* Se5S3 in P1: PBEsol+D3 (remark: doubtful: it includes the strain energy of another functional's geometry) energy of mixing from Se and S in the C2/c structure 34.77 meV/atom